Relaxed structures from a DFT study of Al at the coincidence interface of Ru(0001) with β-Si3N4(0001)

They can include metastable forms and reference structures, such as a clean host or a free molecule. Learned potentials proposed many of the starting structures, and made any amorphous part.

A slab (AlN96Ru150Si72), relaxed in r2SCAN with the first 67 atoms held:
319
Lattice="13.5215 0 0 -6.7608 11.71 0 0 0 35.77" pbc="T T F"
N 11.282 1.07 15.294
N 2.063 1.39 15.295
N 6.953 1.432 15.294
N 4.525 4.998 15.295
N 0.169 5.326 15.295
N 8.827 5.316 15.28
N -2.257 8.893 15.28
N 2.044 9.211 15.294
N 6.948 9.215 15.28
Si 5.221 1.648 15.429
Si -1.186 2.462 15.429
Si 9.543 3.704 15.356
Si -1.563 5.524 15.421
Si 5.563 6.399 15.421
Si 2.723 7.604 15.429
Si 5.194 9.401 15.356
Si -1.219 10.318 15.356
Si -4.003 11.5 15.421
N 4.496 0.027 15.486
N -2.228 3.9 15.486
N 4.488 7.787 15.486
N 9.013 0.001 16.692
Si 10.805 0.17 16.692
Si 7.971 1.469 16.692
N 8.974 2.833 16.679
N 2.252 3.904 16.69
Si 8.375 6.158 16.708
N -4.508 7.808 16.66
Si -2.761 8.08 16.708
Si 7.904 9.185 16.708
Si 1.502 10.075 16.692
N -0.181 10.261 16.679
N 4.724 10.329 16.679
Si 1.597 2.174 16.758
N -0.166 2.264 16.848
N 4.882 2.631 16.848
Si 4.079 4.202 16.758
Si 1.082 5.337 16.758
N 2.041 6.818 16.848
N -2.109 6.414 16.856
N 6.606 6.427 16.856
N -4.501 10.583 16.856
Ru -3.128 5.488 18.645
Ru 6.313 7.772 18.645
Ru -3.189 10.163 18.645
Ru 2.24 0.791 18.666
Ru -0.457 0.888 18.69
Ru 6.22 3.066 18.69
Ru 9.002 3.11 18.708
Ru 4.955 5.45 18.666
Ru 7.588 5.405 18.734
Ru -0.438 5.472 18.666
Ru -1.716 7.775 18.734
Ru 0.995 7.76 18.69
Ru -0.434 10.147 18.708
Ru -5.877 10.243 18.734
Ru 4.95 10.166 18.708
Ru 4.944 0.763 18.763
Ru 3.578 3.05 18.85
Ru -1.814 3.144 18.763
Ru 0.849 3.183 18.85
Ru 2.329 5.48 18.85
Ru -4.508 7.808 18.815
Ru 3.627 7.806 18.763
Ru 7.614 0.785 18.866
Ru 10.392 0.82 18.866
Ru 2.272 10.108 18.866
N 4.036 0.968 6.321
N 10.755 4.371 6.264
N 4.165 8.588 6.372
Al 5.788 7.607 6.47
Si 6.251 5.293 6.588
Si 2.573 7.906 6.625
N 1.288 1.234 6.737
N 6.832 1.745 6.731
N 5.055 4.076 6.717
N 8.024 5.112 6.749
N 0.019 5.334 6.737
N -1.816 8.518 6.694
Si 2.701 0.244 6.813
N 11.847 0.189 6.779
Si 9.288 3.995 6.836
N 1.331 9.139 6.758
N 6.667 9.264 6.801
Si 5.225 2.109 6.851
Si -1.596 5.34 6.899
Si 5.119 9.997 6.917
Si -0.385 9.181 7.023
Si -0.362 1.179 7.065
N 8.975 7.843 7.892
N 8.981 0.095 7.96
Si 7.841 1.532 8.008
N 2.238 3.957 7.957
Si 1.135 5.403 7.972
N 2.276 6.823 8.031
Si -2.72 7.959 8.021
Si 7.919 9.287 8.014
N -4.494 10.725 8.016
Si 1.491 2.409 8.147
N 9.056 2.868 8.111
Si 4.022 4.009 8.147
Si 8.196 6.261 8.11
N 6.427 6.463 8.119
Si 10.691 0.174 8.236
N -0.295 2.403 8.216
N -2.185 6.311 8.227
Si 1.513 10.224 8.184
N -0.22 10.328 8.258
N 4.536 2.42 8.429
N 4.463 10.277 8.456
N 1.974 1.44 9.543
N 0.238 5.39 9.546
N 8.72 5.351 9.525
Si 2.728 7.639 9.541
N -2.287 8.821 9.531
N 6.985 9.303 9.544
N 11.222 1.084 9.606
N 6.975 1.455 9.58
Si -1.287 2.514 9.633
Si 9.496 3.741 9.57
N -2.271 3.94 9.568
N 4.483 4.954 9.56
Si -1.53 5.545 9.621
Si 5.481 6.384 9.59
N 4.482 7.809 9.574
N 2.005 9.258 9.566
Si -1.285 10.273 9.603
Si -4.028 11.538 9.561
N -2.294 11.686 9.602
Si 5.21 1.573 9.688
Si 5.201 9.396 9.69
Si 7.961 1.439 10.998
Si 1.515 2.296 11.014
N -0.25 2.479 11.038
N 8.997 2.884 11
N 2.242 3.903 10.977
Si 4.005 4.078 11.017
Si 1.212 5.35 10.985
Si 8.264 6.205 10.993
N 6.504 6.372 11.017
N 2.238 6.79 10.999
N 8.989 7.811 10.957
Si -2.772 7.992 10.986
Si 7.966 9.251 10.99
Si 1.503 10.09 11.02
N -0.259 10.259 11.026
N -4.539 10.693 11.003
N 2.24 11.705 10.992
Si 10.753 0.183 11.052
N 4.735 2.473 11.109
N -2.023 6.394 11.055
N 4.751 10.297 11.098
N 1.993 1.42 12.444
N 8.757 5.332 12.422
N 0.227 5.359 12.441
N -2.267 8.845 12.43
N 1.996 9.223 12.446
N 6.988 9.252 12.439
N 4.496 0.005 12.508
N 11.275 1.047 12.465
N 6.987 1.452 12.454
Si 5.223 1.621 12.532
Si -1.218 2.49 12.507
Si 9.505 3.725 12.454
N -2.258 3.917 12.492
N 4.51 4.942 12.451
Si -1.534 5.532 12.496
Si 5.537 6.38 12.488
Si 2.741 7.618 12.476
N 4.502 7.809 12.498
Si 5.227 9.42 12.506
Si -1.231 10.282 12.471
Si -4.019 11.527 12.477
Si 10.771 0.184 13.897
Si 7.977 1.438 13.885
Si 1.536 2.286 13.895
N -0.22 2.467 13.939
N 9.017 2.872 13.883
N 2.25 3.904 13.904
Si 4.007 4.098 13.898
Si 1.206 5.335 13.889
Si 8.291 6.194 13.872
N -2.028 6.385 13.938
N 6.534 6.374 13.929
N 2.239 6.767 13.927
N 9.011 7.804 13.883
Si -2.756 7.994 13.873
Si 7.978 9.234 13.875
Si 1.522 10.09 13.887
N -0.238 10.277 13.891
N 4.732 10.279 13.912
N -4.516 10.67 13.925
N 2.251 11.707 13.906
N 4.734 2.49 13.959
Ru 0.914 1.538 20.808
Ru 3.59 1.502 20.829
Ru 6.286 1.565 20.815
Ru 11.733 1.575 20.816
Ru -0.495 3.942 20.829
Ru 4.968 3.925 20.808
Ru 7.649 3.887 20.795
Ru 10.34 3.92 20.768
Ru 0.873 6.242 20.807
Ru 9.008 6.202 20.79
Ru 3.661 6.261 20.829
Ru -3.118 8.603 20.791
Ru -0.434 8.584 20.794
Ru 2.259 8.562 20.817
Ru 4.985 8.599 20.769
Ru 7.627 8.61 20.79
Ru -1.807 10.896 20.767
Ru 6.304 10.945 20.793
Ru 8.991 1.58 20.888
Ru 2.252 3.902 20.853
Ru -1.828 6.235 20.872
Ru 6.312 6.27 20.871
Ru -4.49 10.912 20.871
Ru 0.894 10.898 20.888
Ru 3.634 10.936 20.889
Ru 2.248 0.773 22.945
Ru 0.883 3.118 22.949
Ru 3.617 3.111 22.948
Ru -0.456 5.471 22.944
Ru 2.256 5.482 22.948
Ru 4.964 5.465 22.944
Ru 7.664 5.461 22.94
Ru 10.348 5.46 22.947
Ru -1.802 7.811 22.941
Ru 6.311 7.824 22.947
Ru -3.144 10.14 22.947
Ru 7.656 10.149 22.94
Ru 4.962 0.764 22.965
Ru 7.645 0.776 22.958
Ru 10.369 0.796 22.958
Ru 13.065 0.784 22.954
Ru 6.306 3.118 22.953
Ru 9.012 3.144 22.954
Ru 11.701 3.128 22.964
Ru 0.906 7.809 22.953
Ru 3.616 7.819 22.965
Ru 9.013 7.807 22.959
Ru -0.471 10.138 22.955
Ru 2.265 10.14 22.957
Ru 4.976 10.14 22.955
Ru 0.903 1.561 25.111
Ru 3.601 1.559 25.109
Ru 6.306 1.562 25.115
Ru 9.011 1.56 25.114
Ru 11.722 1.56 25.116
Ru -0.451 3.903 25.109
Ru 2.252 3.901 25.088
Ru 4.954 3.903 25.111
Ru 7.659 3.904 25.107
Ru 10.362 3.905 25.112
Ru -1.807 6.243 25.115
Ru 0.899 6.24 25.112
Ru 3.606 6.24 25.11
Ru 6.31 6.246 25.114
Ru 9.01 6.242 25.103
Ru -3.155 8.584 25.102
Ru -0.453 8.583 25.107
Ru 2.251 8.579 25.114
Ru 4.961 8.587 25.113
Ru 7.661 8.587 25.102
Ru -4.507 10.924 25.116
Ru -1.806 10.922 25.113
Ru 0.901 10.925 25.115
Ru 3.605 10.928 25.115
Ru 6.311 10.928 25.109
Ru -0.449 0.777 27.248
Ru 2.252 0.778 27.237
Ru 4.955 0.776 27.25
Ru 7.661 0.777 27.24
Ru 10.365 0.777 27.241
Ru 0.9 3.12 27.241
Ru 3.604 3.118 27.241
Ru 6.307 3.121 27.248
Ru 9.011 3.121 27.241
Ru -0.453 5.46 27.237
Ru 2.253 5.461 27.24
Ru 4.956 5.461 27.236
Ru 7.662 5.463 27.239
Ru 10.363 5.463 27.242
Ru -1.806 7.804 27.24
Ru 0.898 7.801 27.249
Ru 6.311 7.804 27.242
Ru -3.157 10.142 27.242
Ru -0.452 10.143 27.241
Ru 2.252 10.144 27.242
Ru 4.958 10.146 27.241
Ru 7.661 10.142 27.24
Ru 11.717 3.121 27.251
Ru 3.606 7.802 27.251
Ru 9.013 7.803 27.253
Ru 0.899 1.561 29.289
Ru 3.605 1.556 29.288
Ru 6.309 1.559 29.288
Ru 9.012 1.557 29.288
Ru 11.719 1.556 29.288
Ru -0.453 3.899 29.288
Ru 2.253 3.899 29.281
Ru 4.953 3.897 29.288
Ru 7.662 3.9 29.287
Ru 10.363 3.901 29.288
Ru -1.803 6.241 29.293
Ru 0.903 6.24 29.288
Ru 3.604 6.242 29.288
Ru 6.307 6.241 29.293
Ru 9.012 6.241 29.29
Ru -3.156 8.583 29.29
Ru -0.454 8.584 29.288
Ru 2.25 8.581 29.288
Ru 4.96 8.584 29.288
Ru 7.66 8.583 29.29
Ru -4.509 10.927 29.294
Ru -1.806 10.923 29.288
Ru 0.901 10.926 29.288
Ru 3.603 10.926 29.289
Ru 6.31 10.923 29.287

A slab (N96Ru150Si72), relaxed in r2SCAN with the first 67 atoms held:
318
Lattice="13.5215 0 0 -6.7608 11.71 0 0 0 35.77" pbc="T T F"
N 11.282 1.07 15.294
N 2.063 1.39 15.295
N 6.953 1.432 15.294
N 4.525 4.998 15.295
N 0.169 5.326 15.295
N 8.827 5.316 15.28
N -2.257 8.893 15.28
N 2.044 9.211 15.294
N 6.948 9.215 15.28
Si 5.221 1.648 15.429
Si -1.186 2.462 15.429
Si 9.543 3.704 15.356
Si -1.563 5.524 15.421
Si 5.563 6.399 15.421
Si 2.723 7.604 15.429
Si 5.194 9.401 15.356
Si -1.219 10.318 15.356
Si -4.003 11.5 15.421
N 4.496 0.027 15.486
N -2.228 3.9 15.486
N 4.488 7.787 15.486
N 9.013 0.001 16.692
Si 10.805 0.17 16.692
Si 7.971 1.469 16.692
N 8.974 2.833 16.679
N 2.252 3.904 16.69
Si 8.375 6.158 16.708
N -4.508 7.808 16.66
Si -2.761 8.08 16.708
Si 7.904 9.185 16.708
Si 1.502 10.075 16.692
N -0.181 10.261 16.679
N 4.724 10.329 16.679
Si 1.597 2.174 16.758
N -0.166 2.264 16.848
N 4.882 2.631 16.848
Si 4.079 4.202 16.758
Si 1.082 5.337 16.758
N 2.041 6.818 16.848
N -2.109 6.414 16.856
N 6.606 6.427 16.856
N -4.501 10.583 16.856
Ru -3.128 5.488 18.645
Ru 6.313 7.772 18.645
Ru -3.189 10.163 18.645
Ru 2.24 0.791 18.666
Ru -0.457 0.888 18.69
Ru 6.22 3.066 18.69
Ru 9.002 3.11 18.708
Ru 4.955 5.45 18.666
Ru 7.588 5.405 18.734
Ru -0.438 5.472 18.666
Ru -1.716 7.775 18.734
Ru 0.995 7.76 18.69
Ru -0.434 10.147 18.708
Ru -5.877 10.243 18.734
Ru 4.95 10.166 18.708
Ru 4.944 0.763 18.763
Ru 3.578 3.05 18.85
Ru -1.814 3.144 18.763
Ru 0.849 3.183 18.85
Ru 2.329 5.48 18.85
Ru -4.508 7.808 18.815
Ru 3.627 7.806 18.763
Ru 7.614 0.785 18.866
Ru 10.392 0.82 18.866
Ru 2.272 10.108 18.866
N 3.997 0.562 6.267
N 10.756 4.469 6.264
N 4.003 8.354 6.263
N 11.699 0.73 6.715
N 6.802 1.479 6.733
N 4.934 4.624 6.72
N 0.044 5.376 6.74
N -1.817 8.518 6.709
N 6.807 9.282 6.727
Si 2.551 0.152 6.842
N 1.289 1.294 6.767
Si 9.308 4.054 6.831
N 8.045 5.196 6.757
Si 2.555 7.948 6.842
N 1.295 9.092 6.76
Si 5.187 1.5 6.907
Si -1.572 5.401 6.906
Si 5.19 9.3 6.894
Si -0.403 1.388 7.063
Si 6.353 5.287 7.061
Si -0.399 9.183 7.052
N 9.04 0.074 7.959
Si 7.886 1.472 7.997
N 2.28 3.977 7.968
Si 1.127 5.373 8.006
N -4.48 7.88 7.952
Si 7.89 9.279 7.992
Si 10.823 0.182 8.056
N 8.994 2.906 8.07
Si 4.061 4.083 8.066
N 2.234 6.807 8.085
Si -2.698 7.983 8.054
N -4.527 10.714 8.08
Si 1.544 2.434 8.192
Si 8.303 6.338 8.179
Si 1.545 10.239 8.181
N 4.604 10.237 8.241
N 4.604 2.431 8.259
N -0.192 2.533 8.291
N -2.155 6.332 8.258
N 6.566 6.435 8.285
N -0.194 10.338 8.271
N 4.492 0.013 9.568
N 11.265 1.041 9.565
N 2.036 1.456 9.574
N 6.993 1.471 9.563
Si 5.227 1.625 9.639
Si -1.262 2.493 9.633
Si 9.507 3.732 9.562
N 11.253 3.917 9.569
N 4.504 4.944 9.573
N 0.234 5.375 9.571
N 8.796 5.36 9.559
Si -1.532 5.527 9.637
Si 5.498 6.397 9.63
Si 2.746 7.635 9.579
N 4.492 7.821 9.568
N -2.256 8.847 9.558
N 2.035 9.262 9.565
N 6.995 9.279 9.556
Si 5.228 9.432 9.62
Si -1.262 10.3 9.614
Si -4.014 11.539 9.577
N 9.006 0.005 10.991
Si 10.767 0.193 11.002
Si 7.969 1.441 10.991
Si 1.523 2.298 11.028
N 9.003 2.883 10.996
N 2.245 3.908 10.997
Si 4.005 4.095 11.011
Si 1.21 5.344 10.999
Si 8.283 6.203 11.012
N 2.242 6.786 11.018
N 9.006 7.812 10.976
Si -2.756 7.997 10.995
Si 7.972 9.247 10.984
Si 1.523 10.104 11.018
N -0.24 10.276 11.036
N 4.744 10.296 11.048
N -4.519 10.691 11.015
N -0.24 2.469 11.06
N 4.743 2.489 11.072
N -2.016 6.392 11.069
N 6.52 6.372 11.056
N 6.987 1.461 12.446
N 8.767 5.328 12.439
N -2.253 8.848 12.441
N 2.003 9.226 12.448
N 6.99 9.262 12.436
N 4.502 0.009 12.499
N 11.275 1.04 12.451
N 2.005 1.422 12.458
Si 5.225 1.627 12.507
Si -1.215 2.479 12.507
Si 9.513 3.721 12.452
N -2.252 3.913 12.5
N 4.511 4.945 12.459
N 0.228 5.361 12.454
Si -1.533 5.528 12.504
Si 5.542 6.381 12.503
Si 2.748 7.621 12.486
N 4.506 7.81 12.5
Si 5.226 9.428 12.473
Si -1.221 10.287 12.472
Si -4.013 11.527 12.482
N 9.011 0 13.91
Si 10.774 0.183 13.882
Si 7.976 1.44 13.879
Si 1.535 2.287 13.897
N -0.22 2.464 13.947
N 4.737 2.488 13.949
N 9.019 2.871 13.886
N 2.251 3.904 13.917
Si 4.008 4.096 13.895
Si 1.21 5.335 13.892
Si 8.294 6.196 13.875
N -2.03 6.385 13.946
N 6.537 6.375 13.944
N 2.241 6.768 13.935
N 9.011 7.807 13.889
Si -2.756 7.995 13.872
Si 7.976 9.238 13.869
Si 1.525 10.094 13.884
N -0.234 10.282 13.897
N 4.733 10.277 13.9
N -4.511 10.669 13.931
Ru 0.914 1.538 20.807
Ru 3.59 1.502 20.829
Ru 6.286 1.565 20.815
Ru 11.734 1.575 20.816
Ru -0.495 3.942 20.829
Ru 4.968 3.925 20.808
Ru 7.649 3.887 20.795
Ru 10.34 3.919 20.769
Ru 0.873 6.241 20.806
Ru 9.008 6.202 20.791
Ru 3.66 6.26 20.828
Ru -3.117 8.603 20.791
Ru -0.434 8.583 20.795
Ru 2.259 8.562 20.817
Ru 4.985 8.599 20.769
Ru 7.627 8.609 20.791
Ru -1.807 10.896 20.767
Ru 6.304 10.945 20.794
Ru 8.99 1.58 20.888
Ru 2.252 3.901 20.854
Ru -1.828 6.234 20.871
Ru 6.312 6.27 20.871
Ru -4.489 10.911 20.87
Ru 0.894 10.897 20.888
Ru 3.634 10.936 20.889
Ru 2.248 0.773 22.945
Ru 0.883 3.117 22.949
Ru 3.617 3.11 22.948
Ru -0.456 5.471 22.944
Ru 2.256 5.482 22.948
Ru 4.964 5.465 22.944
Ru 7.664 5.461 22.939
Ru 10.348 5.459 22.947
Ru -1.802 7.811 22.94
Ru 6.312 7.824 22.947
Ru -3.144 10.139 22.947
Ru 7.656 10.148 22.94
Ru 4.962 0.764 22.965
Ru 7.645 0.776 22.958
Ru 10.369 0.795 22.958
Ru 13.065 0.783 22.954
Ru 6.306 3.117 22.953
Ru 9.012 3.144 22.954
Ru 11.701 3.127 22.964
Ru 0.906 7.808 22.953
Ru 3.616 7.818 22.965
Ru 9.013 7.806 22.959
Ru -0.471 10.137 22.954
Ru 2.265 10.139 22.957
Ru 4.976 10.139 22.955
Ru 0.903 1.56 25.111
Ru 3.601 1.558 25.109
Ru 6.306 1.562 25.115
Ru 9.012 1.559 25.114
Ru 11.722 1.559 25.116
Ru -0.45 3.902 25.109
Ru 2.252 3.9 25.088
Ru 4.954 3.902 25.111
Ru 7.659 3.903 25.107
Ru 10.362 3.904 25.112
Ru -1.807 6.243 25.115
Ru 0.899 6.239 25.112
Ru 3.606 6.239 25.11
Ru 6.31 6.245 25.114
Ru 9.011 6.242 25.103
Ru -3.154 8.583 25.102
Ru -0.453 8.582 25.107
Ru 2.251 8.579 25.114
Ru 4.961 8.586 25.113
Ru 7.661 8.586 25.103
Ru -4.507 10.923 25.116
Ru -1.806 10.921 25.113
Ru 0.901 10.924 25.115
Ru 3.605 10.927 25.116
Ru 6.312 10.927 25.109
Ru -0.449 0.776 27.248
Ru 2.253 0.777 27.237
Ru 7.661 0.776 27.24
Ru 10.365 0.776 27.241
Ru 0.9 3.119 27.241
Ru 3.604 3.117 27.241
Ru 6.307 3.12 27.248
Ru 9.011 3.12 27.241
Ru -0.452 5.459 27.237
Ru 2.253 5.46 27.24
Ru 4.957 5.46 27.236
Ru 7.662 5.462 27.24
Ru 10.363 5.462 27.242
Ru -1.806 7.803 27.24
Ru 0.898 7.8 27.249
Ru 6.311 7.803 27.242
Ru -3.157 10.141 27.242
Ru -0.452 10.142 27.241
Ru 2.252 10.143 27.242
Ru 4.958 10.145 27.241
Ru 7.661 10.141 27.24
Ru 4.955 0.775 27.25
Ru 11.717 3.12 27.251
Ru 3.606 7.801 27.251
Ru 9.013 7.802 27.253
Ru 0.899 1.56 29.289
Ru 3.605 1.555 29.288
Ru 6.31 1.558 29.288
Ru 9.012 1.556 29.288
Ru 11.719 1.555 29.288
Ru -0.453 3.898 29.288
Ru 2.253 3.898 29.281
Ru 4.953 3.896 29.288
Ru 7.662 3.899 29.287
Ru 10.364 3.9 29.288
Ru -1.803 6.24 29.294
Ru 0.904 6.239 29.288
Ru 3.604 6.241 29.288
Ru 6.307 6.24 29.293
Ru 9.012 6.24 29.29
Ru -3.156 8.582 29.29
Ru -0.454 8.583 29.288
Ru 2.25 8.579 29.288
Ru 4.96 8.583 29.289
Ru 7.661 8.582 29.29
Ru -4.509 10.926 29.294
Ru -1.805 10.922 29.288
Ru 0.901 10.925 29.288
Ru 3.603 10.925 29.289
Ru 6.31 10.922 29.287

A slab (AlN96Ru150Si72, net moment 1 μB), relaxed in r2SCAN with the first 67 atoms held:
319
Lattice="13.5215 0 0 -6.7608 11.71 0 0 0 35.77" pbc="T T F"
N 11.282 1.07 15.294
N 2.063 1.39 15.295
N 6.953 1.432 15.294
N 4.525 4.998 15.295
N 0.169 5.326 15.295
N 8.827 5.316 15.28
N -2.257 8.893 15.28
N 2.044 9.211 15.294
N 6.948 9.215 15.28
Si 5.221 1.648 15.429
Si -1.186 2.462 15.429
Si 9.543 3.704 15.356
Si -1.563 5.524 15.421
Si 5.563 6.399 15.421
Si 2.723 7.604 15.429
Si 5.194 9.401 15.356
Si -1.219 10.318 15.356
Si -4.003 11.5 15.421
N 4.496 0.027 15.486
N -2.228 3.9 15.486
N 4.488 7.787 15.486
N 9.013 0.001 16.692
Si 10.805 0.17 16.692
Si 7.971 1.469 16.692
N 8.974 2.833 16.679
N 2.252 3.904 16.69
Si 8.375 6.158 16.708
N -4.508 7.808 16.66
Si -2.761 8.08 16.708
Si 7.904 9.185 16.708
Si 1.502 10.075 16.692
N -0.181 10.261 16.679
N 4.724 10.329 16.679
Si 1.597 2.174 16.758
N -0.166 2.264 16.848
N 4.882 2.631 16.848
Si 4.079 4.202 16.758
Si 1.082 5.337 16.758
N 2.041 6.818 16.848
N -2.109 6.414 16.856
N 6.606 6.427 16.856
N -4.501 10.583 16.856
Ru -3.128 5.488 18.645
Ru 6.313 7.772 18.645
Ru -3.189 10.163 18.645
Ru 2.24 0.791 18.666
Ru -0.457 0.888 18.69
Ru 6.22 3.066 18.69
Ru 9.002 3.11 18.708
Ru 4.955 5.45 18.666
Ru 7.588 5.405 18.734
Ru -0.438 5.472 18.666
Ru -1.716 7.775 18.734
Ru 0.995 7.76 18.69
Ru -0.434 10.147 18.708
Ru -5.877 10.243 18.734
Ru 4.95 10.166 18.708
Ru 4.944 0.763 18.763
Ru 3.578 3.05 18.85
Ru -1.814 3.144 18.763
Ru 0.849 3.183 18.85
Ru 2.329 5.48 18.85
Ru -4.508 7.808 18.815
Ru 3.627 7.806 18.763
Ru 7.614 0.785 18.866
Ru 10.392 0.82 18.866
Ru 2.272 10.108 18.866
N 4.035 0.972 6.327
N 10.752 4.37 6.268
Al 5.78 7.616 6.441
N 4.17 8.595 6.355
Si 6.248 5.3 6.593
Si 2.56 7.873 6.558
N 1.285 1.233 6.738
N 6.832 1.746 6.734
N 5.055 4.078 6.722
N 0.017 5.322 6.745
N -1.813 8.519 6.698
Si 2.7 0.244 6.812
N 11.844 0.187 6.782
Si 9.284 3.994 6.836
N 8.023 5.112 6.75
N 1.335 9.139 6.759
N 6.669 9.264 6.802
Si 5.226 2.114 6.854
Si -1.596 5.337 6.901
Si 5.107 9.98 6.917
Si -0.378 9.182 7.02
Si -0.366 1.173 7.066
N 8.976 7.842 7.896
N 8.981 0.094 7.964
Si 7.843 1.527 8.008
N 2.238 3.956 7.961
Si 1.141 5.411 7.972
N 2.276 6.824 8.031
Si -2.718 7.959 8.019
Si 7.916 9.286 8.011
N -4.494 10.725 8.018
Si 1.489 2.41 8.144
N 9.054 2.868 8.114
Si 4.02 4.01 8.148
Si 8.194 6.261 8.109
N 6.428 6.459 8.122
Si 10.692 0.172 8.234
N -0.296 2.399 8.219
N -2.185 6.311 8.229
Si 1.515 10.215 8.175
N -0.219 10.328 8.26
N 4.537 2.421 8.433
N 4.462 10.277 8.46
N 1.974 1.44 9.544
N 8.721 5.352 9.528
Si 2.723 7.636 9.526
N -2.288 8.821 9.533
N 6.984 9.302 9.546
N 11.22 1.084 9.608
N 6.975 1.454 9.583
Si -1.288 2.513 9.632
Si 9.496 3.741 9.569
N -2.272 3.939 9.574
N 4.483 4.953 9.564
N 0.237 5.389 9.55
Si -1.527 5.545 9.62
Si 5.479 6.385 9.587
N 4.481 7.808 9.58
N 2.006 9.258 9.568
Si -1.283 10.273 9.6
Si -4.028 11.538 9.559
N -2.294 11.686 9.608
Si 5.21 1.572 9.688
Si 5.198 9.394 9.689
Si 10.753 0.182 11.049
Si 7.962 1.438 10.997
Si 1.515 2.296 11.011
N -0.251 2.478 11.04
N 8.997 2.885 11.003
N 2.242 3.903 10.985
Si 4.005 4.078 11.015
Si 1.213 5.353 10.983
Si 8.263 6.204 10.991
N 6.503 6.372 11.02
N 2.238 6.791 11
N 8.989 7.811 10.963
Si -2.772 7.992 10.984
Si 7.965 9.251 10.988
Si 1.503 10.089 11.015
N -0.259 10.259 11.028
N -4.539 10.693 11.005
N 2.24 11.705 11
N 4.735 2.473 11.113
N -2.023 6.393 11.058
N 4.751 10.297 11.101
N 1.993 1.42 12.445
N 8.757 5.332 12.424
N 0.227 5.36 12.444
N -2.267 8.845 12.432
N 1.996 9.223 12.448
N 6.988 9.252 12.441
N 4.496 0.004 12.515
N 11.275 1.047 12.467
N 6.986 1.453 12.457
Si 5.223 1.621 12.531
Si -1.218 2.489 12.505
Si 9.505 3.725 12.453
N -2.258 3.917 12.498
N 4.51 4.942 12.453
Si -1.533 5.532 12.495
Si 5.536 6.38 12.486
Si 2.741 7.618 12.471
N 4.502 7.809 12.504
Si 5.227 9.42 12.505
Si -1.231 10.282 12.469
Si -4.019 11.527 12.475
Si 10.771 0.183 13.894
Si 7.978 1.438 13.882
Si 1.535 2.286 13.892
N -0.221 2.467 13.942
N 9.017 2.873 13.887
N 2.25 3.904 13.912
Si 4.008 4.097 13.894
Si 1.208 5.337 13.886
Si 8.29 6.194 13.869
N -2.028 6.385 13.942
N 6.534 6.374 13.932
N 2.239 6.768 13.93
N 9.011 7.804 13.889
Si -2.756 7.993 13.87
Si 7.979 9.234 13.872
Si 1.521 10.089 13.882
N -0.238 10.277 13.894
N 4.732 10.279 13.915
N -4.516 10.67 13.928
N 2.251 11.707 13.914
N 4.734 2.49 13.963
Ru 0.914 1.538 20.807
Ru 3.59 1.502 20.829
Ru 6.286 1.565 20.815
Ru 11.734 1.575 20.816
Ru -0.495 3.942 20.829
Ru 4.968 3.925 20.808
Ru 7.649 3.887 20.795
Ru 10.34 3.92 20.769
Ru 0.873 6.242 20.806
Ru 9.008 6.202 20.791
Ru 3.661 6.261 20.828
Ru -3.118 8.603 20.791
Ru -0.434 8.584 20.795
Ru 2.259 8.562 20.817
Ru 4.985 8.6 20.769
Ru 7.627 8.61 20.79
Ru -1.807 10.896 20.767
Ru 6.304 10.945 20.794
Ru 8.99 1.58 20.888
Ru 2.252 3.902 20.854
Ru -1.828 6.235 20.871
Ru 6.312 6.271 20.871
Ru -4.489 10.912 20.87
Ru 0.894 10.898 20.888
Ru 3.634 10.936 20.889
Ru 2.248 0.773 22.945
Ru 0.883 3.118 22.949
Ru 3.617 3.111 22.948
Ru -0.456 5.471 22.944
Ru 2.256 5.482 22.948
Ru 4.964 5.465 22.944
Ru 7.664 5.461 22.939
Ru 10.348 5.46 22.947
Ru -1.802 7.811 22.94
Ru 6.312 7.824 22.947
Ru -3.144 10.14 22.947
Ru 7.656 10.149 22.94
Ru 4.962 0.764 22.965
Ru 7.645 0.776 22.958
Ru 10.369 0.796 22.958
Ru 13.065 0.784 22.954
Ru 6.306 3.118 22.953
Ru 9.012 3.144 22.954
Ru 11.701 3.128 22.964
Ru 0.906 7.809 22.953
Ru 3.616 7.819 22.965
Ru 9.013 7.807 22.959
Ru -0.471 10.138 22.954
Ru 2.265 10.14 22.957
Ru 4.976 10.14 22.955
Ru 0.903 1.561 25.111
Ru 3.601 1.559 25.109
Ru 6.306 1.562 25.114
Ru 9.012 1.56 25.114
Ru 11.722 1.56 25.116
Ru -0.451 3.903 25.109
Ru 2.252 3.901 25.088
Ru 4.954 3.903 25.111
Ru 7.659 3.904 25.107
Ru 10.362 3.905 25.112
Ru -1.807 6.244 25.115
Ru 0.899 6.24 25.111
Ru 3.606 6.24 25.11
Ru 6.31 6.246 25.114
Ru 9.01 6.242 25.103
Ru -3.155 8.584 25.102
Ru -0.453 8.583 25.107
Ru 2.251 8.579 25.114
Ru 4.961 8.587 25.113
Ru 7.661 8.587 25.102
Ru -4.507 10.924 25.116
Ru -1.806 10.922 25.113
Ru 0.901 10.925 25.115
Ru 3.605 10.928 25.116
Ru 6.311 10.928 25.109
Ru -0.449 0.777 27.248
Ru 2.252 0.778 27.237
Ru 4.955 0.776 27.25
Ru 7.661 0.777 27.24
Ru 10.365 0.777 27.241
Ru 0.9 3.12 27.241
Ru 3.604 3.118 27.241
Ru 6.307 3.121 27.248
Ru 9.011 3.121 27.241
Ru -0.452 5.46 27.237
Ru 2.253 5.461 27.24
Ru 4.956 5.461 27.236
Ru 7.662 5.463 27.239
Ru 10.363 5.463 27.242
Ru -1.806 7.804 27.24
Ru 0.898 7.801 27.249
Ru 6.311 7.804 27.242
Ru -3.157 10.142 27.242
Ru -0.452 10.143 27.241
Ru 2.252 10.145 27.242
Ru 4.958 10.146 27.241
Ru 7.661 10.142 27.24
Ru 11.717 3.121 27.251
Ru 3.606 7.803 27.251
Ru 9.013 7.803 27.253
Ru 0.899 1.561 29.289
Ru 3.605 1.556 29.288
Ru 6.309 1.559 29.288
Ru 9.012 1.557 29.288
Ru 11.719 1.556 29.288
Ru -0.453 3.899 29.288
Ru 2.253 3.899 29.281
Ru 4.953 3.897 29.288
Ru 7.662 3.9 29.287
Ru 10.363 3.901 29.288
Ru -1.803 6.241 29.293
Ru 0.904 6.24 29.288
Ru 3.604 6.242 29.288
Ru 6.307 6.241 29.293
Ru 9.012 6.241 29.29
Ru -3.156 8.583 29.29
Ru -0.454 8.584 29.288
Ru 2.25 8.581 29.288
Ru 4.96 8.584 29.288
Ru 7.661 8.583 29.29
Ru -4.509 10.927 29.294
Ru -1.806 10.923 29.288
Ru 0.901 10.926 29.288
Ru 3.603 10.927 29.289
Ru 6.31 10.923 29.287
